## clean Ir(111) surface, F atom (bonded to N; one of 3 alike) of intact adsorbed NF3, coverage 0.98 per nm²
r²SCAN+rVV10 results
remark: at best metastable, as a reacted form is lower
F–N bond length: 1.40 Å
height relative to the topmost heavy atom of the surface before adsorption: 2.8 Å